First-principles data

Compound & Symmetry & Functional & Result \\
\hline
AuSiP & R3m & HSE & volume per atom 20.4 Å3/atom \\
NaAsF$_{6}$ & P312 & r²SCAN & high-frequency dielectric constant 1.86; lowest zone-center optical phonon frequency 71 cm^-1; highest Γ-point phonon frequency including LO–TO splitting 746 cm^-1 \\
AlB2 & P6/mmm & phonons alone in r2SCAN, at 300 K & electron MFP at 300 K from r²SCAN 27.3 nm \\
BaNiSn$_{3}$ & I4mm & r²SCAN & volume per atom 25.6 Å3/atom \\
SrPtAl & Pnma & r²SCAN & hyperbolic window width ΔE 0.00 eV; C* 4; lightness L* 76; a* 1; b* value -3; lowest plasma energy ħω_p over all polarisations 3.19 eV \\
LuSeF & Cmcm & GGA-PBE & crystallographic density D$_{x}$ 7.12 g/cc; energy above the convex hull of competing phases 30 meV/atom; cohesion energy 5.41 eV atom⁻¹ \\
Nb$_{4}$C$_{3}$H & Pm$\bar{3}$m & linear response in PBEsol & total EPC strength 0.59 \\
TlP & P63mc & HSE & crystallographic density D$_{x}$ 7.15 g/cc \\
YbF2 & P-62m & GGA-PBEsol & PBEsol band gap excluding f states (at the Hubbard-I valence) 6.5 eV \\
Ba$_{2}$TiSnO$_{6}$ & P4mm & HSE & theoretical smallest direct band-gap energy E$_{g}$,dir 4.68 eV \\
CuPt$_2$B & Cmcm & anisotropic Eliashberg theory in r2SCAN & anisotropic Eliashberg T$_{c}$ (r2SCAN) 0.0 K \\
Ba$_{2}$BiSbO$_{6}$ & C2/m & r²SCAN & theoretical smallest direct band-gap energy E$_{g}$,dir 3.29 eV \\